Calculated properties

AlP2 [P6/mmm] / PBE / out-of-plane (c-axis) ρλ product 8.640 10⁻¹⁶ Ω m²
Mo2ZrCN2 [I4/mmm] / PBEsol / out-of-plane (c-axis) ρλ product 12.04 10⁻¹⁶ Ω m²
TaZrSe₄ [P3̄m1], on the lattice of ZrPtSe4 / PBE+D3(BJ) / out-of-plane (c-axis) ρλ product 224.4 10⁻¹⁶ Ω m²
LaRu2Si2 [I4/mmm] / PBEsol / out-of-plane (c-axis) ρλ product 9.041 10⁻¹⁶ Ω m²
W4Ag [I4/m] / PBE / out-of-plane (c-axis) ρλ product 8.099 10⁻¹⁶ Ω m²
ZrTi₂C₃ [I4/mmm], on the lattice of Ti2VC3 / PBEsol / out-of-plane (c-axis) ρλ product 25.19 10⁻¹⁶ Ω m²
RhLaSi₃ [I4mm] / PBE / out-of-plane (c-axis) ρλ product 19.33 10⁻¹⁶ Ω m²
AlB2-type zirconium boride [P6/mmm] / PBE / out-of-plane (c-axis) ρλ product 24.66 10⁻¹⁶ Ω m²
Co₂SrGe₂ [I4/mmm] / PBEsol / out-of-plane (c-axis) ρλ product 16.26 10⁻¹⁶ Ω m²
YCo2Si2 [I4/mmm], on the lattice of LaCo2Si2 / PBEsol / out-of-plane (c-axis) ρλ product 10.80 10⁻¹⁶ Ω m²
AlB2-type HfB2 [P6/mmm], at 8 GPa / PBEsol / out-of-plane (c-axis) ρλ product 22.86 10⁻¹⁶ Ω m²
Al₃Pt₂ [P3̄m1] / PBE / out-of-plane (c-axis) ρλ product 27.85 10⁻¹⁶ Ω m²